Simulation summary

PtZn<sub>8</sub> intermetallic (I4/mmm, No. 139)
functional: r2SCAN
principal EFG component V<sub>zz</sub> at the Pt site: 4.15 ×10²¹ V/m²
quadrupole asymmetry parameter for platinum: 0.00

YAuAl<sub>3</sub> intermetallic (Pnma, No. 62)
functional: r2SCAN
principal EFG component V<sub>zz</sub> at the Au site: 8.26 ×10²¹ V/m²
quadrupole asymmetry parameter for gold: 0.03
Au NQCC (absolute value): 109 MHz
highest Au NQR frequency: 54.6 MHz

LaIrAs<sub>2</sub> (lanthanum iridium arsenide) (R-3m, No. 166)
functional: r2SCAN
principal EFG component V<sub>zz</sub> at the Ir site: 4.56 ×10²¹ V/m²
quadrupole asymmetry parameter for iridium: 0.00

Ti<sub>2</sub>Mn<sub>2</sub>CoIrSi<sub>2</sub> (P-4m2, No. 115)
functional: r2SCAN
principal EFG component V<sub>zz</sub> at the Ir site: 1.81 ×10²¹ V/m²
quadrupole asymmetry parameter for iridium: 0.00
Ir NQCC (absolute value): 35.7 MHz
highest Ir NQR frequency: 17.8 MHz

Ca2NiIrSn2 (Ibam)
functional: r2SCAN
principal EFG component V<sub>zz</sub> at the Ir site: -0.93 ×10²¹ V/m²
quadrupole asymmetry parameter for iridium: 0.01
Ir NQCC (absolute value): 18.3 MHz
highest Ir NQR frequency: 9.17 MHz

SrAu<sub>4</sub> intermetallic (C2/m, No. 12)
functional: r2SCAN
principal EFG component V<sub>zz</sub> at the Au site: -15.9 ×10²¹ V/m²
quadrupole asymmetry parameter for gold: 0.52

LaPdPtSi<sub>2</sub> (lanthanum palladium platinum silicide) (P4/nmm, No. 129)
functional: r2SCAN
principal EFG component V<sub>zz</sub> at the Pt site: 2.86 ×10²¹ V/m²
quadrupole asymmetry parameter for platinum: 0.00

Ra<sub>2</sub>HgO<sub>2</sub>Br<sub>2</sub> (C2/m, No. 12)
functional: r2SCAN+rVV10
principal EFG component V<sub>zz</sub> at the Hg site: -71.4 ×10²¹ V/m²
quadrupole asymmetry parameter for mercury: 0.07
Hg NQCC (absolute value): 669 MHz
highest Hg NQR frequency: 335 MHz

Ti<sub>2</sub>AuIn intermetallic (Pmmn, No. 59)
functional: r2SCAN
principal EFG component V<sub>zz</sub> at the Au site: -8.35 ×10²¹ V/m²
quadrupole asymmetry parameter for gold: 0.83

Y<sub>4</sub>AuGaO (yttrium gold gallium oxide) (Cmcm, No. 63)
functional: r2SCAN
principal EFG component V<sub>zz</sub> at the Au site: 51.7 ×10²¹ V/m²
quadrupole asymmetry parameter for gold: 0.04
Au NQCC (absolute value): 684 MHz
highest Au NQR frequency: 342 MHz

V<sub>6</sub>RuIr intermetallic (Amm2, No. 38)
functional: r2SCAN
principal EFG component V<sub>zz</sub> at the Ir site: -5.92 ×10²¹ V/m²
quadrupole asymmetry parameter for iridium: 0.50

Ca<sub>2</sub>Ir<sub>3</sub>AuGe<sub>4</sub> (calcium iridium gold germanide) (P-4m2, No. 115)
functional: r2SCAN
principal EFG component V<sub>zz</sub> at the Au site: 15.1 ×10²¹ V/m²
quadrupole asymmetry parameter for gold: 0.00

Ti<sub>3</sub>CrIr<sub>2</sub> intermetallic (P4/mmm, No. 123)
functional: r2SCAN
principal EFG component V<sub>zz</sub> at the Ir site: -12.9 ×10²¹ V/m²
quadrupole asymmetry parameter for iridium: 0.00

Ba4BrI2Ir (P2/m, monoclinic)
functional: r2SCAN+rVV10
principal EFG component V<sub>zz</sub> at the Ir site: 31.0 ×10²¹ V/m²
quadrupole asymmetry parameter for iridium: 0.40
Ir NQCC (absolute value): 612 MHz
highest Ir NQR frequency: 314 MHz

IrAuSn<sub>2</sub> intermetallic (P-3m1, No. 164)
functional: r2SCAN
principal EFG component V<sub>zz</sub> at the Ir site: -9.39 ×10²¹ V/m²
quadrupole asymmetry parameter for iridium: 0.00
Ir NQCC (absolute value): 185 MHz
highest Ir NQR frequency: 92.7 MHz
principal EFG component V<sub>zz</sub> at the Au site: -30.4 ×10²¹ V/m²
quadrupole asymmetry parameter for gold: 0.00

SrAu4In4 (P42/nmc)
functional: r2SCAN
principal EFG component V<sub>zz</sub> at the Au site: -12.7 ×10²¹ V/m²
quadrupole asymmetry parameter for gold: 0.32

Na<sub>2</sub>HgSI<sub>2</sub> (Cmcm, No. 63)
functional: r2SCAN+rVV10
principal EFG component V<sub>zz</sub> at the Hg site: -70.3 ×10²¹ V/m²
quadrupole asymmetry parameter for mercury: 0.17

HgGa<sub>2</sub>Se<sub>2</sub> (mercury gallium selenide) (R-3m, No. 166)
functional: r2SCAN+rVV10
principal EFG component V<sub>zz</sub> at the Hg site: 1.16 ×10²¹ V/m²
quadrupole asymmetry parameter for mercury: 0.00
Hg NQCC (absolute value): 10.8 MHz
highest Hg NQR frequency: 5.42 MHz

Sr<sub>4</sub>ZnSn intermetallic (P-1, No. 2)
functional: r2SCAN
principal EFG component V<sub>zz</sub> at the Zn site: 2.15 ×10²¹ V/m²
quadrupole asymmetry parameter for zinc: 0.92
Zn NQCC (absolute value): 6.35 MHz
highest Zn NQR frequency: 1.70 MHz
principal EFG component V<sub>zz</sub> at the Sn site: 9.66 ×10²¹ V/m²
quadrupole asymmetry parameter for tin: 0.59

Fr<sub>3</sub>Hg<sub>2</sub>Cl<sub>2</sub>F<sub>5</sub> (I4/mmm, No. 139)
functional: r2SCAN+rVV10
principal EFG component V<sub>zz</sub> at the Hg site: -15.4 ×10²¹ V/m²
quadrupole asymmetry parameter for mercury: 0.00
Hg NQCC (absolute value): 144 MHz
highest Hg NQR frequency: 72.1 MHz

LaPtAl<sub>3</sub> intermetallic (Pnma, No. 62)
functional: r2SCAN
principal EFG component V<sub>zz</sub> at the Pt site: -6.42 ×10²¹ V/m²
quadrupole asymmetry parameter for platinum: 0.53

LaRh<sub>3</sub>PtB (lanthanum rhodium platinum boride) (P6/mmm, No. 191)
functional: r2SCAN
principal EFG component V<sub>zz</sub> at the Pt site: -13.3 ×10²¹ V/m²
quadrupole asymmetry parameter for platinum: 0.00

Ag2HgI2Se (Cmc2_1, orthorhombic)
functional: r2SCAN+rVV10
principal EFG component V<sub>zz</sub> at the Hg site: -59.5 ×10²¹ V/m²
quadrupole asymmetry parameter for mercury: 0.01
Hg NQCC (absolute value): 556 MHz
highest Hg NQR frequency: 278 MHz

Ti<sub>5</sub>TaIr<sub>2</sub> intermetallic (P-4m2, No. 115)
functional: r2SCAN
principal EFG component V<sub>zz</sub> at the Ir site: -4.52 ×10²¹ V/m²
quadrupole asymmetry parameter for iridium: 0.25